First-principles data

We ran r²SCAN+rVV10 on BaInCl3 in P21/m and found that its shortest In–Cl distance is 3.00 Å and its shortest Ba–Cl distance is 3.10 Å.

When Cu2CdSn3S8 in R-3m is calculated with r²SCAN, the shortest Cu–S distance is 2.21 Å, the shortest Sn–S distance is 2.58 Å and the shortest Cd–S distance is 2.70 Å.

When Mn4WTi5 in P4/mmm, No. 123 is calculated with r²SCAN, the shortest Ti–Mn distance is 2.66 Å and the shortest Ti–W distance is 2.71 Å.

When SnAu7Ca2 in P-4m2, No. 115 is calculated with r²SCAN, the minimum Au–Au interatomic distance is 2.65 Å, the shortest Au–Sn distance is 2.86 Å and the shortest Ca–Au distance is 3.13 Å.

We ran r²SCAN on Rh5Mg2ScP2 in P4/mbm, No. 127 and found that its shortest Rh–P distance is 2.30 Å, its shortest Mg–P distance is 2.68 Å and its shortest Sc–Rh distance is 2.74 Å.

We ran r²SCAN+U on Ca2NbMoO6 in C2/m and found that its shortest Nb–O distance is 1.98 Å, its shortest Mo–O distance is 2.09 Å and its shortest Ca–O distance is 2.32 Å.

When PdIrHf4 in P4/mcc, No. 124 is calculated with r²SCAN, the shortest Hf–Ir distance is 2.76 Å and the minimum Pd–Pd interatomic distance is 2.78 Å.

We ran r²SCAN on Al3Ru2MnTi3 in P-62m, No. 189 and found that its shortest Ti–Mn distance is 2.44 Å, its shortest Ti–Ru distance is 2.62 Å and its shortest Mn–Al distance is 2.68 Å.

We ran r²SCAN+rVV10 on InCe3Tl4Se8 in R-3m, No. 166 and found that its shortest In–Se distance is 2.85 Å, its shortest Ce–Se distance is 2.95 Å and its shortest Tl–Se distance is 3.28 Å.

When NpLiCl6 in C2/m, No. 12 is calculated with r²SCAN+rVV10, the shortest Np–Cl distance is 2.50 Å and the shortest Li–Cl distance is 2.51 Å.

When Tl2YPaSe4 in P2/m is calculated with r²SCAN+rVV10, the shortest Y–Se distance is 2.87 Å, the shortest Pa–Se distance is 2.90 Å and the shortest Tl–Se distance is 3.27 Å.

When AuPd2Sb in Fm-3m, No. 225 is calculated with r²SCAN, the shortest Pd–Au distance is 2.82 Å and the shortest Pd–Sb distance is 2.82 Å.

We ran r²SCAN on In2PdK3O6 in C2/m, No. 12 and found that its shortest Pd–O distance is 2.09 Å, its shortest In–O distance is 2.17 Å and its shortest K–O distance is 2.62 Å.

When NbY2C2 in C2/c, No. 15 is calculated with r²SCAN, the shortest Nb–C distance is 2.09 Å and the shortest Y–C distance is 2.50 Å.

We ran r²SCAN on Al2ZnPd5 in Pbam, No. 55 and found that its shortest Pd–Zn distance is 2.53 Å and its shortest Pd–Al distance is 2.59 Å.

When CeK2TeO6 in Fm-3m, No. 225 is calculated with r²SCAN, the shortest Te–O distance is 1.93 Å, the shortest Ce–O distance is 2.23 Å and the shortest K–O distance is 2.95 Å.